compound; system; theory; remark; result
bilayer of BiTeI (Te-Bi-I from the bottom) in AbC CaB stacking; bottom-up stacking notation, uppercase anions; rev-vdW-DF2; "not checked against measurements; sensitive to the choice of valence shells"; "stacking energy relative to AbC AbC 96.92 meV per unit cell; spacing of the atomic planes bounding the van der Waals gap 3.975 Å"
PtSSe on PtSe2 with the Se plane at the interface (Se-Pt-S upward), midway between AbC AbC and AbC BcA stacking; site letters run upward, cations lowercase and anions uppercase, layers constrained to equal in-plane lattice constants; rev-vdW-DF2; "not checked against measurements; sensitive to the choice of valence shells"; "stacking energy relative to AbC AbC 43.32 meV per unit cell; spacing of the atomic planes bounding the van der Waals gap 3.091 Å"
bilayer of PtSSe (Se-Pt-S from the bottom) on PtSSe (S-Pt-Se from the bottom) in AbC BcA stacking; bottom-up stacking notation, uppercase anions; HSE06-D3(BJ) on r²SCAN+rVV10 geometries; "not checked against measurements; sensitive to the layer spacing, which this method didn't relax"; stacking energy relative to AbC AbC 26.82 meV per unit cell
HfSSe on ZrS2 with the Se plane at the interface (Se-Hf-S upward), midway between AbC AbC and AbC BcA stacking; site letters run upward, cations lowercase and anions uppercase, layers constrained to equal in-plane lattice constants; HSE06-D3(BJ) on r²SCAN+rVV10 geometries; "not checked against measurements; sensitive to the layer spacing, which this method didn't relax"; stacking energy relative to AbC AbC 38.88 meV per unit cell